First-principles data

- hexagonal Bi2Mn6Ni [P-62m, No. 189], under biaxial strain of -3% in the (10-10) plane: HSE03 electronic DOS in a window of about ±0.2 eV centered on the Fermi energy 0.210 states/eV per atom, maximum spin magnetic moment on a single atom 4.482 Bohr magnetons, E_strained − E_unstrained 8.322 meV atom⁻¹, mean in-plane stress σ_∥ (positive = tensile) -2.267 GPa
- Ir3Pt2Al5 [P4/mmm], +2% biaxial strain in the (001) plane: HSE06 hybrid DFT electronic DOS in a window of about ±0.2 eV centered on the Fermi energy 0.157 states/eV per atom
- tetragonal FeNi4Pt4Ru [P4mm, No. 99], under biaxial strain of +0.75% in the (110) plane: DFT (PBEsol) electronic DOS in a window of about ±0.2 eV centered on the Fermi energy 1.379 states/eV per atom, spin polarization near the Fermi level -37.82 %, maximum spin magnetic moment on a single atom 2.812 Bohr magnetons, E_strained − E_unstrained 1.463 meV atom⁻¹, mean in-plane stress σ_∥ (positive = tensile) 2.458 GPa
- tetragonal GeHf2 [I4/mcm, No. 140], under biaxial strain of -0.8% in the (110) plane: EV93 electronic DOS in a window of about ±0.2 eV centered on the Fermi energy 0.382 states/eV per atom
- tetragonal Ag2HgO4Si [I-4, No. 82]: r2SCAN meta-GGA electronic DOS in a window of about ±0.2 eV centered on the Fermi energy 0.051 states/eV per atom
- full-Heusler AlCo2Mn, under biaxial strain of -1.6% in the (110) plane: DFT (PBEsol) electronic DOS in a window of about ±0.2 eV centered on the Fermi energy 0.497 states/eV per atom, average Fermi velocity 1.534 10⁵ m/s, spin polarization near the Fermi level 88.44 %, maximum spin magnetic moment on a single atom 2.568 Bohr magnetons, E_strained − E_unstrained 8.489 meV atom⁻¹, mean in-plane stress σ_∥ (positive = tensile) -7.871 GPa
- monoclinic CCoFeSi2Y2 [Cm, No. 8]: DFT (PBEsol) electronic DOS in a window of about ±0.2 eV centered on the Fermi energy 0.502 states/eV per atom
- TiWMoCo [Imm2], +1% uniaxial strain along [010], other dimensions held: DFT (PBEsol) electronic DOS in a window of about ±0.2 eV centered on the Fermi energy 1.018 states/eV per atom, average Fermi velocity 3.175 10⁵ m/s, spin polarization near the Fermi level 6.81 %, maximum spin magnetic moment on a single atom 0.947 Bohr magnetons, E_strained − E_unstrained 1.412 meV atom⁻¹, uniaxial stress (+ tensile, − compressive) 3.415 GPa